Calculated properties

[r²SCAN+rVV10] hydroxylated (0001) slab of hexagonal La₂O₃ (OH coverage: 10.0 nm⁻²), Hf atom (in C4H12HfN2; bonded to 2 N, and to 3 O of the surface) of the adsorbed product of the step O-H* + O-Hf(NMe2)3* → (O)2Hf(NMe2)2* + HNMe2 (earlier: Hf(NMe2)4 binds at O-H and loses NMe2 as HNMe2), coverage 0.83 per nm² (remark: one of several forms of this termination; the surface is metastable, as it has a lower form; the product may have lower forms): shortest Hf–N bond length = 2.10 Å, maximum bond distance r_max(Hf–N) = 2.15 Å, minimum adsorbate–substrate bond length d(Hf–O) = 1.95 Å, longest adsorbate–surface Hf–O bond = 2.22 Å, z − z(top heavy atom of the adsorbate-free surface) = 1.0 Å
[r²SCAN+rVV10] β-Si₃N₄(0001) termination carrying 6.0 NH₂ + 6.0 NH per nm², Hf atom (in C2H10HfN3; bonded to 3 N, and to 3 N of the surface) of the adsorbed product of the step N-Hf(NH2)(NMe2)2* + NH3 → N-Hf(NH2)2(NMe2)* + HNMe2 (earlier: Hf(NMe2)4 binds at N-H and loses NMe2 as HNMe2, then NH3 replaces the grafted group's NMe2 with NH2, releasing HNMe2), coverage 0.67 per nm² (remark: the product may have lower forms): shortest Hf–N bond length = 2.05 Å, maximum bond distance r_max(Hf–N) = 2.11 Å, minimum adsorbate–substrate bond length d(Hf–N) = 2.13 Å, longest adsorbate–surface Hf–N bond = 2.75 Å, z − z(top heavy atom of the adsorbate-free surface) = 1.4 Å
[r²SCAN+rVV10] amorphous HfO₂ with 6.7 OH groups/nm², Hf atom (in C6H18HfN3; bonded to 3 N, and to 2 O of the surface) of the adsorbed product of the step O-H* + Hf(NMe2)4 → O-Hf(NMe2)3* + HNMe2, coverage 0.84 per nm² (remark: one small patch, and a learned potential made the glass; the product may have lower forms): shortest Hf–N bond length = 2.04 Å, maximum bond distance r_max(Hf–N) = 2.25 Å, minimum adsorbate–substrate bond length d(Hf–O) = 1.88 Å, longest adsorbate–surface Hf–O bond = 2.22 Å, z − z(top heavy atom of the adsorbate-free surface) = 0.2 Å
[r²SCAN+rVV10] AlN(101̄0) surface with every topmost Al capped by one NH₂ and every topmost N by one H, Hf atom (in C9H24HfN3; bonded to 3 N, and to 2 N of the surface) of the adsorbed product of the step N-H* + Hf(NEtMe)4 → N-Hf(NEtMe)3* + HNEtMe, coverage 1.08 per nm² (remark: the product may have lower forms): shortest Hf–N bond length = 2.06 Å, maximum bond distance r_max(Hf–N) = 2.13 Å, minimum adsorbate–substrate bond length d(Hf–N) = 2.09 Å, longest adsorbate–surface Hf–N bond = 2.41 Å, z − z(top heavy atom of the adsorbate-free surface) = 1.7 Å
[r²SCAN+rVV10] bare C54-TiSi2(001), Hf atom (bonded to 3 N and 2 C, and to 2 Si of the surface) of intact adsorbed HfCp(NMe2)3, coverage 0.64 per nm² (remark: the thin slab distorts; the surface is metastable, as it has a lower form; partly dissociated, with a bond stretched by over 18%): shortest Hf–N bond length = 2.10 Å, maximum bond distance r_max(Hf–N) = 2.30 Å, shortest Hf–C bond length = 2.54 Å, maximum bond distance r_max(Hf–C) = 2.58 Å, minimum adsorbate–substrate bond length d(Hf–Si) = 2.78 Å, longest adsorbate–surface Hf–Si bond = 2.95 Å
[r²SCAN+rVV10] bare W(110), Hf atom (in C8H23HfN4; bonded to 4 N) of reacted Hf(NMe2)4 (split into C8H23HfN4 (on W) and H (on W)), coverage 0.88 per nm² (remark: other products may be lower): shortest Hf–N bond length = 2.08 Å, maximum bond distance r_max(Hf–N) = 2.16 Å, z − z(top heavy atom of the adsorbate-free surface) = 2.6 Å